Crystal  Space group  Case  Theory  Near-Fermi-level density of states (DOS, window half-width ≈ 0.2 eV) [states/eV per atom]
Nb3B4  No. 71  +0.8% biaxial strain in the (010) plane  v2-sregTM  0.294